DFT results

Within PBEsol, V_Cu⁰ (4-fold site) in Cu₃Ba₂LuO₆ [P4/mmm, #123] (vs. pure elements, 48 atoms/cell) (remark: doubtful) is found to have a formation energy of 0.94 eV.

Within PBE, In_Sb⁰ (site 3 of 4) in AlIn₅Sb₆ [Pmm2, #25] (vs. pure elements, 24 atoms/cell) (remark: doubtful: it includes the strain energy of another functional's geometry) is found to have a formation energy of 1.36 eV.

A neutral Al-on-Ga antisite (site 2 of 5) in Ga5AlPAs5 [Pm] (24-atom cell, from the pure elements) was studied in PBE+D3(BJ) (remark: doubtful: it includes the strain energy of another functional's geometry), where its formation energy equals -0.25 eV.

Within MS2, a neutral H interstitial in W2S3Se [P3m1] (24-atom cell, from the pure elements) (remark: doubtful: it includes the strain energy of another functional's geometry) is found to have a formation energy of 1.77 eV.